Calculated properties

| Crystal | Space group | System | Theory | Remark | Surface formation energy [J/m^2] | measured |
|---|---|---|---|---|---|---|
| Ag (001) surface | - | 10.4 Å slab | GGA-PBEsol | doubtful: it includes the strain energy of another functional's geometry | 1.1 | Ag (Fm-3m): mean surface energy = 1.12 J/m² (at the melting point) |
| S-phase Al2CuMg (001) surface | - | 14.1 Å slab | rev-vdW-DF2 | doubtful: it includes the strain energy of another functional's geometry | 1.5 | - |
| NiSi2 | P-3m1 | (0001) surface, 15.9 Å film | GGA-PBE | doubtful: it includes the strain energy of another functional's geometry | 1.4 | - |
| InCd3 (10-10) surface | R-3m | 5.8 Å slab | r²SCAN | doubtful: it includes the strain energy of another functional's geometry | 0.4 | - |
| GaP (110) surface | - | 7.7 Å slab | r²SCAN | doubtful: it includes the strain energy of another functional's geometry | 0.9 | surface energy = 1.9 J/m² (zinc-blende, (110) face) |
| stishovite (SiO2) | P42/mnm | (001) face, 9.4 Å slab | PBEsol+D3 | doubtful: it includes the strain energy of another functional's geometry | 3.3 | SiO2 (amorphous): mean surface energy = 0.259 J/m² (296 K, surface in air, HF solution calorimetry) |
| B2NP | R3m | (11-20) surface, 4.3 Å film | PET-OMAD-S (machine-learned potential) | - | 1.1 | - |
| Cd3ZnO4 | C2/m | (010) surface, 4.9 Å film | GGA-PBE | - | 1.1 | - |
| MoTiSi2 (010) surface | P21/m | 5.9 Å slab | PET-OMat-S (machine-learned potential) | - | 1.9 | - |
| SnNi2Sc2 (100) surface | P4/mbm | 10.5 Å slab | PET-MAD-S 1.6 (machine-learned potential) | - | 1.6 | - |
| ZnSnSi2O6 (001) surface | C2/c | 7.7 Å slab | GGA-PBEsol | - | 0.8 | - |
| C11b WSi2 (001) surface | - | 15.6 Å slab | r²SCAN | doubtful: it includes the strain energy of another functional's geometry | 2.6 | - |